Simulation summary

With ωB97M-V//ωB97X-D3(BJ), we obtain for the gas-phase dissociation HfCpMe2 → HfCpMe + CH3 (remark: not checked against measurements; spin-contaminated) a bond strength (BDE, 0 K) of 3.09 eV.